- Mo(110), with half a layer of O in threefold hollows (2×1), C atom (in C4H10AlO; bonded to H, O and 2 C) of reacted AlMe2(OiPr) (split into C4H10AlO (on Mo and O) and CH3 (on Mo)), coverage 0.89 per nm²: r²SCAN ΔSCF on r²SCAN+rVV10 geometries (remark: its lab check passed, but had no case like this; other products may be lower) C 1s core-level binding energy relative to EF (calibrated against one experimental peak) 286.45 eV
- an N dangling bond (backed by three Ga) near the interface of Si3N4 on the polar faces of GaN, 1.0 Å into the GaN from interface 2, the N face, (000-1), of GaN against Si3N4: hybrid DFT (HSE06) (remark: one site in one model; a metastable level; the defect moves or rebonds away from this site; a nearby site is lower; a lower state of another sort isn't counted; this method failed its lab check on Si and SiC) E(+1/0) − EV, with EV of GaN 1.91 eV, CTL (+1/0) depth below the GaN CBM 1.30 eV, defect level (+1/0) above EV of a-Si₃N₄ 1.63 eV, EC − Et (+1/0, a-Si₃N₄) 2.82 eV, E(0/-1) − EV, with EV of GaN 0.84 eV, CTL (0/-1) depth below the GaN CBM 2.38 eV
- hydroxylated α-cristobalite SiO₂(101) (single silanols, 4.9 OH/nm²), O atom (in Cl2HHfO; bonded to H and Hf; accepting an H bond from O) of the adsorbed product of the step O-HfCl3* + H2O → O-HfCl2(OH)* + HCl (earlier: HfCl4 binds at O-H and loses Cl as HCl), surface coverage 0.61 nm⁻²: r²SCAN on r²SCAN+rVV10 geometries (remark: the product may have lower forms) Bader charge on O in the ground state -1.28 e, Bader charge on core-ionised O, counting the hole's positive charge -0.77 e, extra electrons in the adsorbate's Bader volumes with the core hole relative to the ground state (overestimate of charge transfer) 0.16
- anatase TiO2 with 2 Al for Ti and 1 O vacancy in 12 formula units, lowest arrangement found, stress-free, space group C2/m: DFT-PBEsol (remark: not checked against measurements) frequency of the lowest optical mode at Γ in the 35-atom cell without LO-TO splitting 85 cm⁻¹, maximum zone-center optical frequency ω_max for the 35-atom cell excluding LO-TO splitting 923 cm⁻¹
- dimerized Si(100)-(2×1) surface saturated with one H atom per dimer atom, reaction Si-H* + Hf(MeCp)2Me(OMe) → Si-Hf(MeCp)2Me* + MeOH (Hf(MeCp)2Me(OMe) = methoxo(methyl)bis(methylcyclopentadienyl)hafnium), lateral cell area 1.18 nm², under 10 Pa of gas: transition-state theory on HSE06-D3(BJ)//r²SCAN+rVV10 (remark: r2SCAN+rVV10 missed its lab check on sticking probabilities; a lower path may exist; the saddle may be that of another motion; with estimated vibrations) log10 k_fwd (k_fwd in s⁻¹, adsorbed reactant) at 250 °C -1.1
- dissociative electron attachment to gas-phase MoO₂FCl yielding Cl⁻ and MoO₂F: B2GP-PLYP-D3(BJ)//ωB97X-D3(BJ) (remark: not checked against measurements) reaction threshold energy from thermochemistry at 0 K 0.88 eV
- F occupying the oxygen site in a-InGaZnO₄ cooled from the melt at 3 K/ps, O site originally coordinated by Ga (1.87 Å), Zn (2.06 Å) and In (2.12 Å), EF at the CBM, referenced to ½F₂ and ½O₂: hybrid DFT (HSE06) (remark: a learned potential made the glass; not checked against measurements; one site in one model; includes a lasting rearrangement of the glass) ΔEf (charge +1) -1.13 eV
- gaseous Sb(OH)2⁻, singlet, anion of: dihydroxoantimony: ωB97X-D3(BJ) zero-point vibrational energy (ZPVE) 0.714 eV, harmonic frequency of the softest vibrational mode 182 cm⁻¹, maximum harmonic vibrational wavenumber 3902 cm⁻¹